## Sc6MgZnO2 (space group Fm-3m)
DFT-r2SCAN results
density of states within about 0.2 eV of the Fermi level: 0.482 states/eV per atom

## Cr₂NbWN₄ (space group P3m1), (0001) in-plane biaxial strain of +0.8%
r2SCAN+rVV10 results
density of states within about 0.2 eV of the Fermi level: 0.378 states/eV per atom

## Ta₂WGe₂ (space group P4/mbm), (001) in-plane biaxial strain of +3%
r2SCAN+SOC results
density of states within about 0.2 eV of the Fermi level: 0.543 states/eV per atom
energy relative to the unstrained cell: 27.58 meV/atom
mean in-plane stress, positive in tension: 8.592 GPa

## Sc₄IrNi₂Zn (space group R3̄m)
DFT-PBEsol results
density of states within about 0.2 eV of the Fermi level: 0.621 states/eV per atom

## Nb₃Ru (space group Pm3̄n), uniaxial [111] strain of -1%
DFT-HSE06 results
density of states within about 0.2 eV of the Fermi level: 0.554 states/eV per atom
energy relative to the unstrained cell: 0.600 meV/atom
uniaxial stress, positive in tension: -1.108 GPa

## AgCu₃Al₃ (space group I4mm), in the AgCu₃In₃ lattice
MS-PBEl results
density of states within about 0.2 eV of the Fermi level: 0.361 states/eV per atom

## RbRuS2 (space group C2/c), at 6 GPa
TM results
remark: doubtful: the average over energy may be far from the value at the Fermi level itself, and can even change the other way
density of states within about 0.2 eV of the Fermi level: 0.567 states/eV per atom

## UFeS₃ (space group Cmcm), uniaxial [001] strain of +2.4%
WC results
density of states within about 0.2 eV of the Fermi level: 1.350 states/eV per atom
spin polarisation near the Fermi level: 91.53 %
largest spin moment on one atom: 1.747 μB